First-principles data

r²SCAN ΔSCF predicts that a Ga atom (with a share of the trapped electrons; neighbours O at 1.86, 1.86 and 1.95 Å; nearest metal In at 2.59 Å; 3.9 Å from the defect) at interstitial H (charge -1; as a hydroxyl; nearest metals Ga at 2.5 Å, Zn at 2.5 Å, Ga at 2.5 Å, Ga at 2.5 Å and Ga at 2.7 Å) in amorphous In-Ga-Zn-O (In:Ga:Zn = 1:4:1) (remark: not checked against measurements; a learned potential made the glass; metals trap two of the electrons, and in HSE06 such forms are almost never as stable as charge +1; includes a lasting rearrangement of the glass; without the cell's charged background, about 0.2 eV higher per unit of positive charge) has a core-level Ga 2p binding-energy shift (relative to its element's mean in the defect-free film) of -0.25 eV. PBEsol ΔSCF on HSE06 geometries predicts that a Ga atom (bonded to 3 N at 1.96 to 2.01 Å; 1.9 Å from the defect's centre; 1.6 Å into the Al0.25Ga0.75N from the interface at the Ga face (0001) of GaN) at an N vacancy (charge 0; spin moment 1 μB; 1.0 Å into the Al0.25Ga0.75N from the interface at the Ga face (0001) of GaN) in a stack of commensurately strained Al0.25Ga0.75N on (0001) GaN (remark: atoms' shifts narrowly missed their lab check; one small model of the interface; the alloy is an ordered stand-in; the mean of any spin-split line) has a core-level Ga 2p binding-energy shift (relative to the same atom without the defect) of -0.22 eV. LAK ΔSCF on r²SCAN geometries gives a Ga atom (with a share of the trapped electrons; neighbours O at 1.89, 1.91 and 2.03 Å; nearest metal Ga at 2.44 Å; 2.77 Å from the defect) at interstitial H (charge -1; as a hydroxyl; nearest metals Ga at 2.2 Å, In at 2.6 Å, Ga at 2.8 Å, Ga at 2.8 Å and Ga at 3.1 Å) in amorphous oxide of In and Ga in the atomic ratio 1:5 (remark: not checked against measurements; a learned potential made the glass; metals trap two of the electrons, and in HSE06 such forms are almost never as stable as charge +1; includes a lasting rearrangement of the glass; without the cell's charged background, about 0.2 eV higher per unit of positive charge) a core-level Ga 2p binding-energy shift (relative to its element's mean in the defect-free film) of -0.46 eV. LAK ΔSCF on r²SCAN geometries gives a Ga atom (neighbours O at 1.83, 1.87 and 1.91 Å; H at 1.65 Å; nearest metal Zn at 2.89 Å; 1.65 Å from the defect) at an O vacancy holding one H (charge -1; as H on metal; the missing O was bonded to 2 Ga and 1 Zn; nearest metals Ga at 1.4 Å, Zn at 1.8 Å, Ga at 2.2 Å, Ga at 3.1 Å and Ga at 3.2 Å) in amorphous oxide of Ga and Zn in the atomic ratio 2:1 (remark: not checked against measurements; a learned potential made the glass; metals trap two of the electrons; without the cell's charged background, about 0.2 eV higher per unit of positive charge) a core-level Ga 2p binding-energy shift (relative to its element's mean in the defect-free film) of 0.50 eV. HSE06 ΔSCF on r²SCAN geometries predicts that Au on the Ga site in beta-Ga2O3 (charge -2, on the Ga site with 6 O at 1.94 to 2.07 Å, atom: Ga with 6 O at 1.87 to 2.06 Å, 3.1 Å from the defect) (remark: such values missed their lab check, which had only other elements) has a core-level Ga 2p binding-energy shift (relative to the same site in the perfect crystal) of -0.96 eV and a core-level Ga 2p binding-energy shift (relative to the mean over Ga's sites in the perfect crystal) of -1.01 eV. LAK ΔSCF on r²SCAN geometries gives a Ga atom (with a share of the trapped electrons; neighbours O at 1.89, 1.93 and 1.96 Å; nearest metal Ga at 2.52 Å; 1.64 Å from the defect) at an O vacancy with one H 2.8 Å away (charge -1; as H on metal; the missing O was bonded to 3 Ga; the metals nearest to the vacant site are Ga at 1.5 Å, Ga at 1.6 Å, Ga at 2.5 Å, Zn at 3.3 Å and Zn at 3.7 Å) in amorphous oxide of Ga and Zn in the atomic ratio 1:2 (remark: not checked against measurements; a learned potential made the glass; metals trap two of the electrons, and in HSE06 such forms are almost never as stable as charge +1; without the cell's charged background, about 0.2 eV higher per unit of positive charge) a core-level Ga 2p binding-energy shift (relative to its element's mean in the defect-free film) of -0.20 eV. LAK ΔSCF on r²SCAN geometries predicts that a Ga atom (neighbours O at 1.83, 1.85, 1.85 and 1.87 Å; nearest metal Ga at 3.02 Å; 2.35 Å from the defect) at interstitial H (charge +1; as a hydroxyl; nearest metals Ga at 2.4 Å, Zn at 2.5 Å, Ga at 3.2 Å, Ga at 3.3 Å and In at 3.4 Å) in InGaZnO4 (amorphous, quench rate = 270 K/ps) (remark: not checked against measurements; a learned potential made the glass; without the cell's charged background, about 0.2 eV higher per unit of positive charge) has a core-level Ga 2p binding-energy shift (relative to its element's mean in the defect-free film) of 0.47 eV. r²SCAN ΔSCF predicts that a Ga atom (neighbours O at 1.75, 1.78 and 1.83 Å; nearest metal Ga at 3.16 Å; 2.06 Å from the defect) at an O vacancy (charge +2; the missing O was bonded to 2 In and 1 Ga; nearest metals In at 1.7 Å, Ga at 2.1 Å, In at 2.5 Å, Ga at 2.8 Å and Zn at 3.0 Å) in amorphous In-Ga-Zn-O (In:Ga:Zn = 2:3:1) (remark: not checked against measurements; a learned potential made the glass; includes a lasting rearrangement of the glass; without the cell's charged background, about 0.2 eV higher per unit of positive charge) has a core-level Ga 2p binding-energy shift (relative to its element's mean in the defect-free film) of 1.05 eV. r²SCAN ΔSCF gives a metal with a share of the trapped electrons at an O vacancy (charge 0) in amorphous oxide of Ga and Zn in the atomic ratio 1:1 (remark: not checked against measurements; a learned potential made the glass; some sites include a lasting rearrangement of the glass) a core-level Ga 2p binding-energy shift (relative to its element's mean in the defect-free film, mean over 38 sites where that is Ga) of -0.31 eV, a core-level Ga 2p binding-energy shift (relative to its element's mean in the defect-free film, lowest of 38 sites where that is Ga) of -0.98 eV, a core-level Ga 2p binding-energy shift (relative to its element's mean in the defect-free film, highest of 38 sites where that is Ga) of 0.14 eV, a scatter (1σ) of the core-level Ga 2p binding-energy shift (over 38 sites where that is Ga) of 0.25 eV, a core-level Zn 2p binding-energy shift (relative to its element's mean in the defect-free film, mean over 21 sites where that is Zn) of 0.16 eV and a core-level Zn 2p binding-energy shift (relative to its element's mean in the defect-free film, lowest of 21 sites where that is Zn) of -0.37 eV. HSE06 ΔSCF on r²SCAN geometries predicts that a Ga atom (with a share of the trapped electrons; neighbours O at 1.87, 1.96 and 2.21 Å; nearest metal In at 2.68 Å; 1.25 Å from the defect) at an O vacancy (charge 0; the missing O was bonded to 1 In and 2 Ga; nearest metals Ga at 1.2 Å, In at 2.2 Å, Ga at 2.6 Å, Ga at 2.8 Å and Ga at 3.5 Å) in amorphous oxide of In and Ga in the atomic ratio 1:2 (remark: not checked against measurements; a learned potential made the glass) has a core-level Ga 2p binding-energy shift (relative to its element's mean in the defect-free film) of -0.54 eV. HSE06 ΔSCF on r²SCAN geometries predicts that a defect pair of Ga on the Mg site and N on the O site in periclase (MgO) (charge 0, atom: Ga with 1 N at 1.92 Å and 5 O at 2.10 to 2.11 Å, part of the defect) (remark: such values missed their lab check, which had only other elements) has a core-level Ga 2p binding-energy shift (relative to Ga on Mg's site at charge +1) of -0.90 eV. LAK ΔSCF on r²SCAN geometries gives a Ga atom (neighbours O at 1.83, 1.84 and 1.86 Å; H at 1.60 Å; nearest metal Zn at 2.89 Å; 1.6 Å from the defect) at an O vacancy holding one H (charge +1; as H on metal; the missing O was bonded to 1 Ga and 3 Zn; nearest metals Ga at 1.8 Å, Zn at 2.0 Å, Zn at 2.5 Å, Zn at 2.7 Å and Ga at 3.2 Å) in amorphous Ga-Zn oxide (Ga:Zn = 1:5) (remark: not checked against measurements; a learned potential made the glass; without the cell's charged background, about 0.2 eV higher per unit of positive charge) a core-level Ga 2p binding-energy shift (relative to its element's mean in the defect-free film) of 0.43 eV. HSE06 ΔSCF on r²SCAN geometries predicts that a Ga atom (with a share of the trapped electrons; neighbours O at 1.84, 1.89 and 1.91 Å; nearest metal In at 2.70 Å; 1.37 Å from the defect) at an O vacancy with one H 3.8 Å away (charge -1; as H on metal; the missing O was bonded to 3 Ga; the metals nearest to the vacant site are Ga at 1.4 Å, In at 2.1 Å, Zn at 2.4 Å, Ga at 3.3 Å and Ga at 3.4 Å) in amorphous In-Ga-Zn oxide (In:Ga:Zn = 1:3:2) (remark: not checked against measurements; a learned potential made the glass; metals trap two of the electrons, and in HSE06 such forms are almost never as stable as charge +1; without the cell's charged background, about 0.2 eV higher per unit of positive charge) has a core-level Ga 2p binding-energy shift (relative to its element's mean in the defect-free film) of -0.64 eV. r²SCAN ΔSCF predicts that a Ga atom (with a share of the trapped electrons; neighbours O at 1.87, 1.88 and 1.88 Å; nearest metal Ga at 2.40 Å; 2.48 Å from the defect) at an O vacancy holding one H (charge -1; as H on metal; the missing O was bonded to 1 In and 2 Ga; nearest metals Ga at 1.7 Å, Ga at 2.1 Å, Ga at 2.5 Å, In at 3.2 Å and In at 3.4 Å) in amorphous In-Ga-Zn-O (In:Ga:Zn = 1:2:1) (remark: not checked against measurements; a learned potential made the glass; metals trap two of the electrons, and in HSE06 such forms are almost never as stable as charge +1; includes a lasting rearrangement of the glass; without the cell's charged background, about 0.2 eV higher per unit of positive charge) has a core-level Ga 2p binding-energy shift (relative to its element's mean in the defect-free film) of -0.87 eV. LAK ΔSCF on r²SCAN geometries predicts that a Ga atom (neighbours O at 1.83, 1.84 and 1.91 Å; H at 1.55 Å; nearest metal Ga at 2.98 Å; 1.55 Å from the defect) at interstitial H (charge -1; as H on metal; nearest metals Ga at 1.6 Å, Zn at 2.2 Å, Zn at 2.8 Å, Ga at 2.9 Å and Ga at 3.0 Å) in amorphous Ga-Zn oxide (Ga:Zn = 5:1) (remark: not checked against measurements; a learned potential made the glass; usually not the lowest form at this charge; without the cell's charged background, about 0.2 eV higher per unit of positive charge) has a core-level Ga 2p binding-energy shift (relative to its element's mean in the defect-free film) of -0.07 eV. HSE06 ΔSCF on r²SCAN geometries gives a Ga atom (neighbours O at 1.84, 1.88 and 1.90 Å; H at 1.54 Å; nearest metal In at 3.02 Å; 1.54 Å from the defect) at an O vacancy with one H 3.7 Å away (charge -1; as H on metal; the missing O was bonded to 1 In and 2 Ga; the metals nearest to the vacant site are In at 1.5 Å, In at 2.0 Å, In at 2.4 Å, In at 3.3 Å and Ga at 3.3 Å) in amorphous In-Ga oxide (In:Ga = 1:1) (remark: not checked against measurements; a learned potential made the glass; it may ionize in a larger cell; metals trap two of the electrons, and in HSE06 such forms are almost never as stable as charge +1; without the cell's charged background, about 0.2 eV higher per unit of positive charge) a core-level Ga 2p binding-energy shift (relative to its element's mean in the defect-free film) of -0.24 eV. HSE06 ΔSCF on r²SCAN geometries gives a Ga atom (with a share of the trapped electrons; neighbours O at 1.90, 1.91 and 1.96 Å; nearest metal In at 2.80 Å; 1.46 Å from the defect) at an O vacancy holding one H (charge -1; as H on metal; the missing O was bonded to 1 In, 1 Ga and 1 Zn; nearest metals Ga at 1.5 Å, In at 1.8 Å, Zn at 2.1 Å, In at 3.6 Å and In at 3.6 Å) in amorphous In-Ga-Zn-O (In:Ga:Zn = 2:1:1) (remark: not checked against measurements; a learned potential made the glass; it may ionize in a larger cell; metals trap two of the electrons, and in HSE06 such forms are almost never as stable as charge +1; without the cell's charged background, about 0.2 eV higher per unit of positive charge) a core-level Ga 2p binding-energy shift (relative to its element's mean in the defect-free film) of -0.74 eV. HSE06 ΔSCF gives a Ga atom (bonded to 1 H at 1.90 Å and 4 N at 1.93 to 2.02 Å; bonded to the added H; 3.3 Å into the Al0.25Ga0.75N from the interface at the metal face (0001) of Al0.25Ga0.75N) at interstitial H (charge -1; 2.6 Å into the Al0.25Ga0.75N from the interface at the metal face (0001) of Al0.25Ga0.75N) in a stack of Si3N4 on the polar planes of Al0.25Ga0.75N (remark: atoms' shifts narrowly missed their lab check; one small model of the interface) a core-level Ga 2p binding-energy shift (relative to the same atom without the defect) of -0.69 eV.